First-principles data

Formula & Space group & Functional & Remark & Result \\
\hline
RhPd₂In₃ & P4/mmm & DFT-HSE06 & - & ΔH_f -0.69 eV per atom \\
W2TiMoTe8 & P3m1 & vdW-DF-cx & doubtful: it includes the strain energy of another functional's geometry & ΔH_f -0.21 eV per atom \\
VCu₂Zn & P4/mmm & vdW-DF-cx & doubtful: it includes the strain energy of another functional's geometry & ΔH_f -0.02 eV per atom \\
Ti₂TaCu₃ & P2/m & MACE-MPA-0 (machine-learned potential) & - & cell volume per atom 14.6 Å3/atom \\